DFT results

compound & symmetry & theory & G-modulus [GPa] & E-modulus [GPa] \\
\hline
PtCuF$_6$ & #2 & r2SCAN+U & 23 & 60 \\